Calculated properties

## InGa2NAs2 (Imm2)
GGA-PBEsol results
volume: 19.9 Å3/atom

## Ca3PF3 (P21/m)
r²SCAN results
remark: doubtful
harmonic average of the effective mass of holes over crystal directions: 1.011 m_0

## SrCaO2 (Pnma)
GGA-PBEsol results
average ε∞: 3.872
n_avg (long-wavelength limit, mean over directions): 1.968

## InAl2NP2 (I-4m2)
MACE-MPA-0 (machine-learned potential) results
second-order elastic constant C44: 43.09 GPa
Voigt-Reuss-Hill Poisson ratio ν_VRH: 0.333
empirical-model Hv: 5.883 GPa
longitudinal sound velocity vl (polycrystalline): 6.440 km s⁻¹
vt (polycrystal): 3.223 km s⁻¹
Debye characteristic temperature from elastic data: 410.3 K

## NbSn3S8 (P-3m1)
GGA-PBEsol results
near-Fermi-level density of states (DOS, window half-width ≈ 0.4 eV): 0.298 states/eV per atom

## MgIr2Sn2 (P-3m1), (11-20)-plane biaxial strain: +1.5%
HSE06 results
remark: without LO-TO splitting
maximum zone-center phonon frequency (no LO-TO splitting): 306 cm-1

## Sr2Pb4Sb3As (Cm)
HSE06 results
theoretical VBM–CBM gap: 0.39 eV

## Zn2OCl2 (P-3m1)
HSE06+D3 results
theoretical VBM–CBM gap: 3.37 eV

## In2GaTe2Se (P-3m1), (11-20)-plane biaxial strain: +1.5%
GGA-PBEsol results
volume: 26.4 Å3/atom

## In2Sn (C2/m)
PET-OMAD-S (machine-learned potential) results
remark: doubtful: it relaxed to a cell whose proportions differ from the given one's by over 8%
lowest ω_opt(Γ) (< 0 if imaginary): 32.67 cm-1

## WMoRu5Cu (Amm2), constrained to the WMoRu5Ag lattice
HSE06 results
near-Fermi-level density of states (DOS, window half-width ≈ 0.2 eV): 0.562 states/eV per atom

## Tl2BaSn2Te4 (C2/m), uniaxially strained by +3% along [010], zero transverse strain
r²SCAN results
remark: without LO-TO splitting
maximum zone-center phonon frequency (no LO-TO splitting): 148 cm-1